Computed values

HfSnPtSe6 in Cm, sheet, 2 layers by HSEsol -> calculated direct gap Eg,dir 1.756 eV
InGa3AsSb3(11-20) in R3m, 10.8 Å film by SOGGA -> calculated direct gap Eg,dir 0.468 eV
NaTaOCl4 in C2/m, isolated sheet, 2 layers by HSE06+D3 (remark: doubtful: the cells may differ in a second way, such as a distortion that only some of them made, so their differences needn't come from the stated change) -> calculated direct gap Eg,dir 4.403 eV
Cs4RbCuSb2 in R-3m by PBEsol+D3 -> calculated direct gap Eg,dir 0.828 eV
Cs5AuBr4 in I4/mmm by HSE06 -> calculated direct gap Eg,dir 3.306 eV, hole conductivity effective mass (directional harmonic mean) 0.949 m₀
LaAgF4(101) in P4/mmm, 6.6 Å film by HISS -> calculated direct gap Eg,dir 5.851 eV
Ca6SeTe5 in C2/m by HSE06 -> calculated direct gap Eg,dir 3.042 eV, hole conductivity effective mass (directional harmonic mean) 0.347 m₀
Y2Se2Te(010) in Immm, 8.4 Å film by HSE12 -> calculated direct gap Eg,dir 2.833 eV
K2SnBr4(110) in C2/m, 8.1 Å film by PBEsol -> calculated direct gap Eg,dir 2.924 eV
TiCl2 (titanium dichloride) in Fmm2, isolated sheet, 1 layer by HSE06+D3 -> calculated direct gap Eg,dir 1.631 eV
BaCu2S2(001) in Pnma, 5.1 Å film by HSE06 -> calculated direct gap Eg,dir 1.812 eV [experimental value: bulk BaCu2S2 (α, Pnma): band gap = 2.3 eV]
RbTlS in P3m1, (11-20) surface, 10.7 Å film by r2SCAN -> calculated direct gap Eg,dir 1.964 eV
CdZn2Te3(100) in Cmc2_1, 19.7 Å film by HSE06 -> calculated direct gap Eg,dir 2.282 eV
Mo2SSeTe2 in C2/m, isolated sheet, 2 layers by LDA -> calculated direct gap Eg,dir 1.138 eV
HfTe(11-20) in P-6m2, 7.4 Å film by TM (remark: doubtful: the gap is so narrow that the bands may be crossed or inverted) -> calculated direct gap Eg,dir 0.175 eV
Ba2CaUO6(010) in P2_1/c, 6.1 Å film by r²SCAN+D3(BJ) -> calculated direct gap Eg,dir 1.612 eV